Formula & Space group & Functional & Result \\
\hline
LiCd2InTe4 & I-4, No. 82 & the study of doping limits (r²SCAN, against HSE06's band edges) & p-type doping limit above the valence-band top 0.63 eV; n-type doping limit below the conduction-band bottom 0.24 eV \\
CaLa2PdO6 & P2_1/c, No. 14 & the study of doping limits (r²SCAN, against HSE06's band edges) & p-type doping limit above the valence-band top 0.96 eV; n-type doping limit below the conduction-band bottom 1.36 eV; lower doping limit 0.96 eV \\
PrOI & P4/nmm & the study of doping limits (r²SCAN+rVV10, against HSE06's band edges) & p-type doping limit above the valence-band top -0.23 eV; n-type doping limit below the conduction-band bottom -0.45 eV \\
InAlN2 & Pna21 & the study of doping limits (r²SCAN, against HSE06's band edges) & p-type doping limit above the valence-band top 0.28 eV; n-type doping limit below the conduction-band bottom -1.33 eV \\